Q: What does hybrid DFT (HSE06) give for monoclinic Lu$_5$HfN$_6$ [C2/m, No. 12]?
A: The computed band gap is 0.00 eV.